Calculated properties

| crystal | case | theory | strain energy Es [meV/atom] | average in-plane stress σ2D (+ tensile, − compressive) [N/m] |
|---|---|---|---|---|
| Bi2S3 | two-dimensional crystal, strained +1.2% along both in-plane axes | DFT (PBE) | 2.103 | 1.090 |